First-principles data

WC gives cubic AuMn in #221 (remark: not the ground state) a net magnetic moment μ of 2.06 μB/atom. DFT (PBE) predicts that monoclinic MgMnO2 in #8 (keeping the MgCoO2 lattice) has a net magnetic moment μ of 0.00 μB/atom. PBE+U gives monoclinic RbCd3CoF9 in #9 a net magnetic moment μ of 0.21 μB/atom. DFT (PBE) predicts that cubic chromium nitride (remark: not the ground state) has a net magnetic moment μ of 1.23 μB/atom. DFT (PBE) predicts that FeNbAs2Cl2 in P-6m2 (spins ferromagnetic) has a net magnetic moment μ of 0.04 μB/atom. PBE+U gives orthorhombic GdRhGa in #62 a net magnetic moment μ of 2.40 μB/atom. DFT (PBEsol) gives tetragonal Ca2TiVO6 in #123 (1.5 GPa) (remark: doubtful) a net magnetic moment μ of 0.05 μB/atom. DFT (PBE) predicts that tetragonal La2MnCoSi2 in #115 ((001) in-plane biaxial strain of +2%) has a net magnetic moment μ of 0.08 μB/atom. PBE+U predicts that triclinic Cu4FeAs2O10 in #2 has a net magnetic moment μ of 0.12 μB/atom. vdW-DF-cx gives orthorhombic MnTiO2Br2 in #25 (keeping the MnZrO2Br2 lattice) a net magnetic moment μ of 0.00 μB/atom. DFT (PBEsol) predicts that CaCu5-type LaNi5 in P6/mmm (+0.8% biaxial strain in the (0001) plane) has a net magnetic moment μ of 0.23 μB/atom. SCAN predicts that trigonal gadolinium oxyselenide in #164 (uniaxial [0001] strain of -0.75%) has a net magnetic moment μ of 2.80 μB/atom.